Calculated properties

Formula, Symmetry, System, Method, Remark, Result
substitutional B at the Σ5 (310)[001] symmetric tilt grain boundary in diamond-structure Si, -, "substituting at Si site lying 1.0 Å from the boundary plane, total charge -1, one solute atom per 0.94 nm²", r2SCAN meta-GGA, not checked against measurements; no finite-size charge correction, segregation energy from a substitutional site in bulk Si (negative if bound) -0.01 eV
TS of the protolysis RhCl(CO)2(g) + CH3C(O)OH(g) → Rh(CH3C(O)O)(CO)2(g) + HCl(g), -, singlet reaction channel, ωB97X-D3(BJ), -, H-Cl distance (forming bond) 1.33 Å; H-Cl Mayer bond order (forming bond) 0.83
alpha-aluminum(III) oxide, R-3c, "Hf_{Al}–Zn_{Al}, lowest-energy structure taken separately for each charge", HSE06 hybrid DFT, not checked against measurements, relaxation volume (charge 0) 15.7 Å³; slope of the formation energy with tensile biaxial strain in the (001) plane (charge 0) -444 meV/%; slope of the formation energy with tensile strain under uniaxial stress along [100] (charge 0) -156 meV/%
amorphous indium gallium zinc oxide with an atomic ratio of In:Ga:Zn = 1:4:1, -, "O atom (bonded to 1 In and 2 Ga; 2.57 Å from the defect) at interstitial H (charge +1; as a hydroxyl; nearest metals Ga at 2.4 Å, In at 2.8 Å, Ga at 2.8 Å, Ga at 3.0 Å and In at 3.1 Å)", LAK on r2SCAN geometries, such values missed their lab check; a learned potential made the glass, quadrupole coupling C_Q of ¹⁷O 5.22 MHz
one Pb atom on a free-standing trigonal-prismatic (1H) MoS2 monolayer with two adjacent S top-bottom pairs missing, -, "adsorption geometry, 77-atom sheet under periodic boundary conditions", r2SCAN+rVV10, -, highest filled level relative to the vacuum (on the atom's side) -5.60 eV; lowest empty level relative to the vacuum (on the atom's side) -5.01 eV
amorphous InGaZnO4, -, "O atom (bonded to 2 In and 1 Ga; 2.86 Å from the defect) at an O vacancy with one H 4.1 Å away (charge -1; as H on metal; the missing O was bonded to 2 Ga and 1 Zn; the metals nearest to the vacant site are In at 2.0 Å, In at 2.1 Å, In at 2.4 Å, Ga at 2.8 Å and Ga at 3.5 Å)", r2SCAN meta-GGA, "not checked against measurements; a learned potential made the glass; it may ionize in a larger cell; metals trap two of the electrons, and in HSE06 such forms are almost never as stable as charge +1; without the cell's charged background, about 0.2 eV higher per unit of positive charge; with the core hole its sign may differ", initial-state O 1s binding-energy shift (relative to its element's mean in the defect-free film) -0.58 eV; initial-state O 1s binding-energy shift (relative to the same atom without the defect) -0.06 eV
hexagonal lanthanum sesquioxide, -, "Y_{La}–V_{O}, lowest-energy structure taken separately for each charge", HSE06 hybrid DFT, the supercell may bias an open shell's anisotropy; not checked against measurements, "change in formation energy at a hydrostatic volume change of -1.5% (charge +1, Fermi level at the valence band top) -23 meV; change in formation energy at a hydrostatic volume change of +1.5% (charge +1, Fermi level at the valence band top) 13 meV; change in formation energy at -2% biaxial strain in the (001) plane (charge +1, Fermi level at the valence band top) 13 meV; change in formation energy at +2% biaxial strain in the (001) plane (charge +1, Fermi level at the valence band top) 62 meV; change in formation energy at -1% strain under uniaxial stress along [100] in the most favourable orientation (charge +1, Fermi level at the valence band top) 24 meV; change in formation energy at +1% strain under uniaxial stress along [100] in the most favourable orientation (charge +1, Fermi level at the valence band top) 12 meV"
NbCl5 + In(CH3)3 → Nb(CH3)Cl4 + In(CH3)2Cl (gas-phase ligand exchange), -, -, CCSD(T)//ωB97X-D3(BJ), not checked against measurements, reaction enthalpy at 298 K -42.4 kJ/mol